DFT results

According to r2SCAN with HSE06 band edges, Se on Cl's site in Hg2P3Cl [C2/c] has a unpaired electrons (charge +1) of 0.00, a unpaired electrons (charge 0) of 1 and a unpaired electrons (charge -1) of 0.00. According to DFT-r2SCAN, the (001) facet of eta-trimanganese dinitride (MnN termination above Mn) has a surface energy of 1.21 J/m2.